Compound; System; Functional; Remark; Result
amorphous In-Ga-Zn oxide (In:Ga:Zn = 3:2:1); "O atom (bonded to 2 In, 1 Ga and 1 Zn; to 2 In and 1 Ga without the defect; 2.81 Å from the defect) at an O vacancy with one H 6.8 Å away (charge +1; as H on metal; the missing O was bonded to 2 In, 1 Ga and 1 Zn; the metals nearest to the vacant site are Zn at 1.9 Å, In at 1.9 Å, Ga at 2.3 Å, In at 2.5 Å and In at 3.4 Å)"; HSE06 on r²SCAN geometries; "such values missed their lab check; a learned potential made the glass; includes a lasting rearrangement of the glass"; C_Q (e²qQ/h) of ¹⁷O -3.03 MHz
amorphous In-Ga-Zn-O (In:Ga:Zn = 2:3:1); "O atom (bonded to 2 In and 1 Ga; 3.96 Å from the defect) at an O vacancy holding one H (charge +1; as H on metal; the missing O was bonded to 2 In and 2 Ga; nearest metals Ga at 1.9 Å, Ga at 2.4 Å, In at 2.4 Å, In at 2.8 Å and In at 3.4 Å)"; HSE06 on r²SCAN geometries; "such values missed their lab check; a learned potential made the glass"; C_Q (e²qQ/h) of ¹⁷O 4.09 MHz
amorphous Ga-Zn oxide (Ga:Zn = 2:1); "O atom (bonded to 2 Ga and 1 Zn; 3.50 Å from the defect) at interstitial H (charge -1; as a hydroxyl; nearest metals Zn at 2.3 Å, Ga at 2.4 Å, Ga at 2.5 Å, Zn at 2.6 Å and Ga at 3.3 Å)"; HSE06 on r²SCAN geometries; "such values missed their lab check; a learned potential made the glass; it may ionize in a larger cell; metals trap two of the electrons; the sign means little, as η is near 1"; C_Q (e²qQ/h) of ¹⁷O 6.03 MHz
indium gallium oxide (amorphous, 3 In per 1 Ga); O atom (bonded to 1 In and 2 Ga at 1.86 to 2.24 Å), defect-free, melt-quenched sample 6; HSE06 on r²SCAN geometries; "such values missed their lab check; a learned potential made the glass"; C_Q (e²qQ/h) of ¹⁷O 3.92 MHz
amorphous In-Ga oxide (In:Ga = 1:5); "O atom (bonded to 3 Ga; 4.00 Å from the defect) at an O vacancy (charge 0; the missing O was bonded to 1 In and 2 Ga; nearest metals Ga at 1.6 Å, Ga at 2.1 Å, In at 2.2 Å, Ga at 3.0 Å and Ga at 3.3 Å)"; HSE06 on r²SCAN geometries; "such values missed their lab check; a learned potential made the glass"; C_Q (e²qQ/h) of ¹⁷O 6.38 MHz
gallium zinc oxide (amorphous, 1 Ga per 2 Zn); "O atom (bonded to 1 Ga and 2 Zn; 3.94 Å from the defect) at interstitial H (charge -1; as a hydroxyl; nearest metals Ga at 2.3 Å, Ga at 2.5 Å, Ga at 2.5 Å, Zn at 3.0 Å and Zn at 3.5 Å)"; HSE06 on r²SCAN geometries; "such values missed their lab check; a learned potential made the glass; metals trap two of the electrons, and in HSE06 such forms are almost never as stable as charge +1"; C_Q (e²qQ/h) of ¹⁷O 5.33 MHz
gallium zinc oxide (amorphous, 1 Ga per 5 Zn); "O atom (bonded to 4 Zn; 3.17 Å from the defect) at an O vacancy (charge 0; the missing O was bonded to 4 Zn; nearest metals Zn at 1.6 Å, Zn at 1.7 Å, Zn at 1.7 Å, Zn at 2.0 Å and Zn at 3.1 Å)"; LAK on r²SCAN geometries; "such values missed their lab check; a learned potential made the glass"; C_Q (e²qQ/h) of ¹⁷O -2.15 MHz
indium gallium oxide (amorphous, 2 In per 1 Ga); "O atom (bonded to 3 Ga; 2.74 Å from the defect) at an O vacancy holding one H (charge -1; as H on metal; the missing O was bonded to 2 In and 2 Ga; nearest metals In at 1.9 Å, Ga at 1.9 Å, Ga at 2.1 Å, In at 2.6 Å and Ga at 3.5 Å)"; LAK on r²SCAN geometries; "such values missed their lab check; a learned potential made the glass; metals trap two of the electrons, and in HSE06 such forms are almost never as stable as charge +1"; C_Q (e²qQ/h) of ¹⁷O 4.81 MHz
amorphous In-Ga-Zn-O (In:Ga:Zn = 1:4:1); "O atom (bonded to 1 In and 3 Ga; 2.42 Å from the defect) at interstitial H (charge -1; as a hydroxyl; nearest metals Ga at 2.3 Å, Zn at 2.6 Å, Ga at 2.6 Å, In at 2.8 Å and Zn at 2.9 Å)"; DFT-r2SCAN; "such values missed their lab check; a learned potential made the glass; metals trap two of the electrons, and in HSE06 such forms are almost never as stable as charge +1; includes a lasting rearrangement of the glass"; "C_Q (e²qQ/h) of ¹⁷O -2.63 MHz; η (EFG) 0.65"
amorphous In-Ga-Zn oxide (In:Ga:Zn = 2:1:3); "O atom (bonded to 2 In and 1 Ga; 3.95 Å from the defect) at interstitial H (charge +1; as a hydroxyl; nearest metals Zn at 2.4 Å, Zn at 2.5 Å, In at 2.5 Å, Ga at 2.7 Å and In at 2.7 Å)"; LAK on r²SCAN geometries; "such values missed their lab check; a learned potential made the glass; includes a lasting rearrangement of the glass"; C_Q (e²qQ/h) of ¹⁷O 3.93 MHz
amorphous In-Zn oxide (In:Zn = 5:1); "O atom (bonded to 3 In and 1 Zn; 2.93 Å from the defect) at interstitial H (charge -1; as H on metal; nearest metals In at 1.9 Å, In at 2.0 Å, Zn at 2.7 Å, In at 3.2 Å and In at 3.4 Å)"; HSE06 on r²SCAN geometries; "such values missed their lab check; a learned potential made the glass; usually not the lowest form at this charge"; C_Q (e²qQ/h) of ¹⁷O 3.92 MHz
indium zinc oxide (amorphous, 1 In per 3 Zn); "O atom (bonded to 2 In and 1 Zn; 1.66 Å from the defect) at interstitial H (charge +1; as a hydroxyl; nearest metals Zn at 2.3 Å, Zn at 2.4 Å, In at 2.7 Å, Zn at 2.9 Å and Zn at 3.2 Å)"; LAK on r²SCAN geometries; "such values missed their lab check; a learned potential made the glass; includes a lasting rearrangement of the glass"; C_Q (e²qQ/h) of ¹⁷O 2.54 MHz